At the rev-vdW-DF2 level, the reaction Si$_2$H$_6$* → SiH$_3$SiH$_2$* + H* on Ru/Si-terminated CsCl-type RuSi(110) with 6.2 CO per nm² preadsorbed (simulation cell of 0.97 nm² in the surface plane) (remark: the saddle has no imaginary mode on a rigid slab) shows a length of the breaking Si-H bond in the transition state of 1.67 angstrom, a net atomic Bader charges summed over the adsorbate in the transition state of 0.13 e and a ΔZPE‡ (forward) of -0.03 eV.
At the rev-vdW-DF2 level, the reaction SiH3Cl* → SiH2Cl* + H* on Co/Si-terminated CoSi(100) precovered with 0.6 iPr-dad per nm² (1.56 nm² cell, iPr-dad: 1,4-diisopropyl-1,4-diazabutadiene) shows a length of the breaking Si-H bond in the transition state of 2.66 angstrom, an abs(ν$_{imag}$) at the TS, rigid slab of 369 cm^-1, a net atomic Bader charges summed over the adsorbate in the transition state of -0.38 e and a ΔZPE‡ (forward) of -0.08 eV.
According to rev-vdW-DF2, SiH$_2$I$_2$* → SiHI$_2$* + H* on the Si-terminated NbSi$_2$(10-12) surface with 7.8 CH$_3$O/nm² preadsorbed (simulation cell of 1.53 nm² in the surface plane) (remark: the barrier may be too high, as the path starts above the reactants' lowest state; the surface itself rearranges; the layer rearranges into a higher form than its reference, and a lower one may exist; the barrier may be too low, as DFT didn't follow the whole path) has a length of the breaking Si-H bond in the transition state of 1.89 angstrom, an abs(ν$_{imag}$) at the TS, rigid slab of 503 cm^-1, a net atomic Bader charges summed over the adsorbate in the transition state of -0.62 e and a ΔZPE‡ (forward) of -0.13 eV.
At the rev-vdW-DF2 level, SiH$_4$* → SiH$_3$* + H* on tetragonal MoSi$_2$(112), Si-terminated, 1.8 C$_6$H$_6$ nm⁻² precoverage (simulation cell of 1.65 nm² in the surface plane) shows a length of the breaking Si-H bond in the transition state of 1.57 angstrom, an abs(ν$_{imag}$) at the TS, rigid slab of 205 cm^-1, a net atomic Bader charges summed over the adsorbate in the transition state of -0.24 e and a ΔZPE‡ (forward) of -0.09 eV.
At the rev-vdW-DF2 level, SiH$_2$I$_2$* → SiHI$_2$* + H* on tetragonal WSi$_2$(112), Si-terminated, 6.4 CH nm⁻² precoverage (simulation cell of 1.24 nm² in the surface plane) (remark: the surface itself rearranges; the layer rearranges into a higher form than its reference, and a lower one may exist; the saddle is mainly another motion than the bond's breaking) shows a length of the breaking Si-H bond in the transition state of 1.53 angstrom, an abs(ν$_{imag}$) at the TS, rigid slab of 73 cm^-1, a net atomic Bader charges summed over the adsorbate in the transition state of -0.29 e and a ΔZPE‡ (forward) of -0.09 eV.
According to rev-vdW-DF2, the SiH$_2$I$_2$* → SiHI$_2$* + H* step on Si-terminated CoSi$_2$(111) at an N,N'-diisopropylacetamidinate (iPr-amd) precoverage of 1.3 nm⁻² (1.49 nm² cell, iPr-amd: N,N'-diisopropylacetamidinate) (remark: the barrier may be too low, as DFT didn't follow the whole path) has a length of the breaking Si-H bond in the transition state of 1.69 angstrom, an abs(ν$_{imag}$) at the TS, rigid slab of 325 cm^-1, a net atomic Bader charges summed over the adsorbate in the transition state of -0.46 e and a ΔZPE‡ (forward) of -0.13 eV.